DFT results

With r²SCAN, we obtain for the (-111) facet of yttrium silver gallium oxide (YAg8Ga7O16) (P1) (remark: may be polar) a surface formation energy of 0.85 J/m².
Calculations on the (10-14) facet of calcium zinc germanide (CaZnGe) (P6_3/mmc) with r²SCAN yield a surface formation energy of 0.96 J/m².
Calculations on the intermetallic Ce2FeRu3(21-31) surface (R-3m) with r2SCAN+rVV10 yield a surface formation energy of 1.92 J/m².
Calculations on the BiTeBr(0001) surface (P3m1) with r2SCAN+rVV10 yield a surface formation energy of 0.15 J/m².
Calculations on the intermetallic PaZr2(10-11) surface (P6/mmm) with r2SCAN+rVV10 yield a surface formation energy of 1.54 J/m².
Calculations on the B16BiAs8P7(100) surface (I-4) with r²SCAN yield a surface formation energy of 1.96 J/m².
Calculations on the (111) facet of ruthenium tin silicide (Ru16SnSi15) (Fm-3m) with r²SCAN yield a surface formation energy of 1.90 J/m².
Calculations on the (211) facet of magnesium indium gallium oxide (MgInGaO4) (Imma) with r²SCAN yield a surface formation energy of 1.51 J/m².
With PBEsol, we obtain for the (31-1) facet of niobium chromium carbide (Nb2Cr2C3) (C2/m) (no spin) a surface formation energy of 2.17 J/m².
Calculations on the Hg3SeS2(021) surface (Cc) with r2SCAN+rVV10 yield a surface formation energy of 0.46 J/m².
Calculations on the (11-20) surface of SrPd2Ag3 (P6/mmm) with r²SCAN yield a surface formation energy of 1.04 J/m².
With r²SCAN, we obtain for the intermetallic TbFe8Al4(310) surface (I4/mmm) a surface formation energy of 1.99 J/m².
Calculations on the intermetallic PrMg2Ni8Pd(01-18) surface (R-3m) with r²SCAN yield a surface formation energy of 1.76 J/m².
Calculations on the (210) facet of samarium bismuth oxide (SmBi3O6) (Ia-3) with r²SCAN yield a surface formation energy of 0.45 J/m².
With r2SCAN+rVV10, we obtain for the (110) facet of potassium calcium chloride (K3Ca2Cl7) (I4/mmm) (remark: perhaps lowered by a distortion) a surface formation energy of 0.30 J/m².
Calculations on the (010) surface of Ag8CoSn3Te4S8 (Fmm2) with r²SCAN yield a surface formation energy of 0.29 J/m².
With r²SCAN, we obtain for the (011) facet of iron gold selenide (Fe8AuSe15) (P1) a surface formation energy of 0.32 J/m².
Calculations on the (321) facet of tantalum vanadium germanide (Ta4VGe3) (I4/mcm) with r²SCAN yield a surface formation energy of 2.15 J/m².
Calculations on the (-111) surface of Ba4Fe4O11 (P1) with r²SCAN (remark: may be polar) yield a surface formation energy of 0.90 J/m².
Calculations on the (11-21) facet of titanium cobalt germanide (TiCoGe) (P-62m) with r²SCAN yield a surface formation energy of 1.83 J/m².
With r²SCAN, we obtain for the intermetallic NbBe3(10-11) surface (R-3m) a surface formation energy of 2.96 J/m².
Calculations on the intermetallic Zr2Zn3Ga(110) surface (Fmmm) with r²SCAN yield a surface formation energy of 1.68 J/m².
Calculations on the (100) surface of TiTa3Nb2 (Cmmm) with PBEsol yield a surface formation energy of 2.37 J/m².
Calculations on the (100) facet of rubidium lead telluride (Rb2Pb2Te3) (I2_13) with r2SCAN+rVV10 (remark: may be polar) yield a surface formation energy of 0.40 J/m².